{"formula": "(100) surface of Si0.5Ge0.5 whose dimers each carry OH on silicon and H on germanium, on alternate sides of the row", "case": "etch step (*Ge)(*GeH)(*Si)Si(OH) + HBr(g) → (*Ge)(*GeH)SiBr(OH) + *SiH (HBr breaking the Si-Si back bond), at the Si that starts bonded to O at 1.66, Si at 2.36, Ge at 2.40 and Ge at 2.47 Å, whose 2.36 Å bond breaks, 1.22 nm² cell", "xc": "HSE06-D3(BJ)//r2SCAN+rVV10", "remark": "its k-points omit Γ, so the gap may be too wide; one random arrangement of the alloy", "calculated energy gap Eg of the thin slab with its surface states prior to the reaction [eV]": 1.89, "vacuum-aligned HOMO level of the starting slab [eV]": -4.99, "vacuum-aligned LUMO level of the starting slab [eV]": -3.10}
{"formula": "polar orthorhombic (Pca21) HfO2", "case": "stress-free", "xc": "DFT (LDA)", "mean static dielectric constant at fixed strain": 21.1, "static k value along the long a-axis at fixed strain": 19.0, "constant-strain static dielectric constant, b-axis component": 23.5, "ε33^S (static, polar axis c)": 20.9}
{"formula": "AlMe3 adsorbed on bare TiN(111), ending in Ti", "case": "coverage 1.08 per nm², intact", "xc": "r2SCAN+rVV10", "remark": "this method missed its lab check; the program warned about an electronic state; the slab's magnetism is unchecked; the slab's magnetism is probably much exaggerated; at best metastable, as a reacted form is lower in r2SCAN+rVV10", "ΔE_ads relative to ½ Al2(CH3)6(g) [eV]": -2.45}
{"formula": "amorphous indium gallium zinc oxide with an atomic ratio of In:Ga:Zn = 2:1:3", "case": "O atom (bonded to 2 In and 1 Zn at 1.92 to 2.06 Å), defect-free, quenched sample 1", "xc": "LAK on r2SCAN geometries", "remark": "such values missed their lab check; a learned potential made the glass", "NQCC C_Q for ¹⁷O [MHz]": 4.73}